When C14H8N6S2 in P-1, #2 is calculated with r²SCAN+rVV10, the ΔH_f is 0.11 eV atom⁻¹.